* KCO2H (Cmcm): r²SCAN static dielectric constant 5.2
* Ge5Zn3 (R-3m, #166): LAK (remark: doubtful) density of states within about 0.2 eV of the Fermi level 0.318 states/eV per atom